{"formula": "SnRhS", "sg": "P2₁/c, #14", "xc": "r2SCAN+rVV10", "ΔHf [eV/atom]": -0.64}
{"formula": "Mg₂K₃SbO₆", "sg": "C2/m, #12", "xc": "r²SCAN", "ΔHf [eV/atom]": -2.13}
{"formula": "BiCeNSe₂", "sg": "P4/nmm, #129", "xc": "r2SCAN+rVV10", "ΔHf [eV/atom]": -1.16}
{"formula": "Cs2HgO2", "sg": "I4/mmm", "xc": "r²SCAN", "ΔHf [eV/atom]": -1.16}
{"formula": "Ta₅USi₃", "sg": "Fmmm, #69", "xc": "PBE", "ΔHf [eV/atom]": -0.50}
{"formula": "LaB₃O₆", "sg": "Cccm, #66", "xc": "PBE", "ΔHf [eV/atom]": -2.69}
{"formula": "Gd2PtAl6Si4", "sg": "R-3m", "xc": "r²SCAN", "ΔHf [eV/atom]": -0.57}
{"formula": "Co₅Cu₄O₉", "sg": "P1, #1", "xc": "r2SCAN+U", "ΔHf [eV/atom]": -1.00}
{"formula": "CoBaOS", "sg": "Cmcm, #63", "xc": "r²SCAN", "ΔHf [eV/atom]": -1.81}
{"formula": "AlScMg₂O₅", "sg": "P6₃mc, #186", "xc": "PBE", "ΔHf [eV/atom]": -2.97}
{"formula": "Sr2CoMnO5", "sg": "Pmc21", "xc": "r²SCAN", "ΔHf [eV/atom]": -2.38}
{"formula": "Bi₂LuO₄I", "sg": "P4/mmm, #123", "xc": "HSE06", "ΔHf [eV/atom]": -1.91}
{"formula": "FeMn₃Se₅", "sg": "I4̄m2, #119", "xc": "r²SCAN", "ΔHf [eV/atom]": -0.68}
{"formula": "TiSrBaO₄", "sg": "C2/m, #12", "xc": "r²SCAN", "ΔHf [eV/atom]": -3.27, "experiment": "TiSrBaO4 (phase not stated): formation enthalpy -2276.1 kJ/mol, or -3.37 eV/atom"}
{"formula": "MnCo₂LiO₄", "sg": "P1̄, #2", "xc": "r2SCAN+U", "ΔHf [eV/atom]": -1.66}
{"formula": "NbY₂SiN₅", "sg": "P4/nmm, #129", "xc": "HSE06", "ΔHf [eV/atom]": -1.36}